MgPd2As [Pnma] by DFT (r2SCAN) => mean Bader basin volume V_Bader of Mg 6.3 Å^3, mean Bader basin volume V_Bader of Pd 21.0 Å^3, mean Bader basin volume V_Bader of As 18.4 Å^3
Fe4MnBi5O15 [P1] by r²SCAN+U => mean Bader basin volume V_Bader of Bi 17.8 Å^3, mean Bader basin volume V_Bader of Mn 7.8 Å^3, mean Bader basin volume V_Bader of Fe 7.7 Å^3, mean Bader basin volume V_Bader of O 12.4 Å^3
PbC10N2H8Br2 [C2/m] by r²SCAN+rVV10 => mean Bader basin volume V_Bader of N 15.8 Å^3, mean Bader basin volume V_Bader of H 6.4 Å^3, mean Bader basin volume V_Bader of Pb 24.5 Å^3, mean Bader basin volume V_Bader of C 10.9 Å^3, mean Bader basin volume V_Bader of Br 40.1 Å^3
MnNaRbCl6 [P312] by r²SCAN+U+rVV10 => mean Bader basin volume V_Bader of Rb 28.6 Å^3, mean Bader basin volume V_Bader of Na 9.0 Å^3, mean Bader basin volume V_Bader of Mn 8.4 Å^3, mean Bader basin volume V_Bader of Cl 33.2 Å^3
Au2CuPd2 [C2/m] by DFT (r2SCAN) => mean Bader basin volume V_Bader of Pd 15.3 Å^3, mean Bader basin volume V_Bader of Cu 11.4 Å^3, mean Bader basin volume V_Bader of Au 17.4 Å^3
AlGa3Cu4Sc2 [P-4m2] by DFT (r2SCAN) => mean Bader basin volume V_Bader of Sc 12.2 Å^3, mean Bader basin volume V_Bader of Cu 17.5 Å^3, mean Bader basin volume V_Bader of Ga 17.7 Å^3, mean Bader basin volume V_Bader of Al 8.9 Å^3
Cs2PSe5 [P-1] by r²SCAN+rVV10 => mean Bader basin volume V_Bader of Cs 39.4 Å^3, mean Bader basin volume V_Bader of P 15.4 Å^3, mean Bader basin volume V_Bader of Se 36.5 Å^3
NiCoSb4 [P2/m] by DFT (r2SCAN) => mean Bader basin volume V_Bader of Co 13.5 Å^3, mean Bader basin volume V_Bader of Ni 14.0 Å^3, mean Bader basin volume V_Bader of Sb 24.1 Å^3